First-principles data

Formula; Space group; Theory; Result
AsSBr; P21/m; HSE06+D3; average volume per atom 26.2 Å³ per atom
barium strontium bismuth oxide Ba2Sr2Bi2O; I4/mmm; HSE06; "density 5.982 g/cc; avg. NN distance rNN 2.963 Å; unit-cell edge length a 5.211 Å; unit-cell parameter c 18.07 Å; mean nearest-neighbour (NN) separation for barium 2.606 Å; mean nearest-neighbour (NN) separation for strontium 3.109 Å"